Within DFT-r2SCAN, tetragonal V4Co5As5 (I-4) (at 600 kelvin) is found to have a median mean free path of heat carriers of 41 nm, a median group velocity of heat-carrying phonons of 3.4 km/s and a median relaxation time of heat-carrying phonons of 9.7 ps. orthorhombic lithium orthothioborate (Li3BS3) (Pnma) (at 300 kelvin) was studied in DFT-r2SCAN, where its median mean free path of heat carriers equals 30 nm, its median group velocity of heat-carrying phonons equals 2.5 km/s and its median relaxation time of heat-carrying phonons equals 11 ps. MnAsSe4 (C2/m) (at 600 K) was studied in r2SCAN+rVV10, where its median mean free path of heat carriers equals 20 nm, its median group velocity of heat-carrying phonons equals 2.3 km/s and its median relaxation time of heat-carrying phonons equals 7.3 ps. monoclinic NiTeO4 (P2_1/c) (at 300 kelvin) was studied in r2SCAN+U, where its median mean free path of heat carriers equals 57 nm, its median group velocity of heat-carrying phonons equals 3.7 km/s and its median relaxation time of heat-carrying phonons equals 15 ps.